Simulation summary

## YF3(010), reaction Y(NMe2)* + F* + Ga(NMe2)3(g) → Y(NMe2)2* + GaF(NMe2)2(g) at a top Y atom (originally bonded to 8 F), 1.66 nm² cell
r2SCAN+rVV10 results
remark: not checked against measurements; a state may be metastable
ΔE$_{uptake}$ of the ligand: 0.79 eV